Formula, Space group, Functional, Remark, Heat of formation [eV/atom]
Cu2 Ir1 Zn1, "P4/mmm, #123", RPA@r2SCAN, -, -0.11
C3 In1 N1 Sn3, "Pm, #6", SevenNet-0 (machine-learned potential), -, 0.60
Ce1 Os1 Si3, "I4mm, #107", r2SCAN, -, -0.67
Ba1 Mg1 Zn2, "Amm2, #38", WC, -, -0.05
AgAlO2 (silver aluminate), "P63/mmc, #194", RPA@r2SCAN, -, -2.22
Cu2 Mg3 Zn1, "Cmmm, #65", MS-PBEl, doubtful: it includes the strain energy of another functional's geometry, -0.09
Bi1 S1 Sb1 Te2, "P2/m, #10", LDA, doubtful: it includes the strain energy of another functional's geometry, -0.24
B4N3P, P3m1, r2SCAN, -, -0.65
As1 Br2 Ca1 Cl1 Pb2, "P4/mmm, #123", PET-OMAD-S (machine-learned potential), -, -1.05
Hg1 Mg3 O4, "P4/nmm, #129", r2SCAN, -, -2.16
In2 N4 Sc1 Y1, "R-3m, #166", WC, doubtful: it includes the strain energy of another functional's geometry, -0.89
Cs4 Li4 Po1 Te3, "I4mm, #107", optB88-vdW, doubtful: it includes the strain energy of another functional's geometry, -1.14
Ag2TiF6 (silver hexafluorotitanate), "P-31m, #162", PET-MAD-S 1.6+D3(BJ) (machine-learned potential), -, -2.59
C1 Ge5, "Imm2, #44", optB88-vdW, doubtful: it includes the strain energy of another functional's geometry, 0.31
Cu1 Mg1 Ni1 Sc1, "F-43m, #216", LDA, -, -0.28
Ca3 Hg8 Sr1, "Cm, #8", HSE06, doubtful, -0.51
K2 S2 Se2 Sn1 Th1, "P2/m, #10", PBEsol, -, -1.33
Cu4 Ga1 Y1, "Cmmm, #65", TM, doubtful: it includes the strain energy of another functional's geometry, -0.31
Mo1 Nb1 W8, "P-1, #2", vdW-DF2, -, -0.03
Ge3 S1 Se2, "C2/c, #15", PBEsol, -, -0.25
Au4 Ga1 Hg3 Mg4, "P-43m, #215", rev-vdW-DF2, doubtful: it includes the strain energy of another functional's geometry, -0.30
In3 Ni3 Rh3 Sc1 Y2, "Imm2, #44", r2SCAN, -, -0.58
Ir3 Ni5 Ta4, "C2/m, #12", PBEsol, -, -0.34
Mg2SnO4, Cmc21, LDA, doubtful: it includes the strain energy of another functional's geometry, -2.59